| compound | symmetry | case | functional | remark | result |
|---|---|---|---|---|---|
| In₂AgNi | Imm2, no. 44 | - | HSE06 | - | D(E) averaged from about 0.2 eV below to about 0.2 eV above E_F 0.370 states/eV per atom; mean Fermi velocity ⟨v_F⟩ 8.853 10⁵ m/s |
| LaSc2Al3 | P4/mmm | (110) surface, 4.9 Å film | PBEsol | - | D(E) averaged from about 0.2 eV below to about 0.2 eV above E_F 0.770 states/eV per atom |
| MgAg3 | P63/mmc | (0001) surface, 4.7 Å film | PBEsol | - | D(E) averaged from about 0.2 eV below to about 0.2 eV above E_F 0.392 states/eV per atom |
| CuV₃(0 1 0) slab | Cmmm, no. 65 | 7.8 Å thick | PBEsol | - | D(E) averaged from about 0.2 eV below to about 0.2 eV above E_F 1.138 states/eV per atom |
| Zn₅Au₂Ir(1 0 0) slab | I4/mmm, no. 139 | 8.0 Å thick | r2SCAN+SOC | - | D(E) averaged from about 0.2 eV below to about 0.2 eV above E_F 0.273 states/eV per atom |
| CrB-type YSi(0 0 1) slab | - | 5.7 Å thick | HSE06 | - | D(E) averaged from about 0.2 eV below to about 0.2 eV above E_F 0.964 states/eV per atom |
| Mg6RhAg2 | P-3m1 | (0001) surface, 8.7 Å film | vdW-DF | doubtful | D(E) averaged from about 0.2 eV below to about 0.2 eV above E_F 0.474 states/eV per atom |
| Mn₂As | - | thin (110)-oriented layer, ca. 8 Å thick | PBEsol | doubtful | D(E) averaged from about 0.2 eV below to about 0.2 eV above E_F 0.703 states/eV per atom; spin polarisation in the vicinity of the Fermi level 42.46 %; maximum spin magnetic moment on a single atom 2.837 μ_B |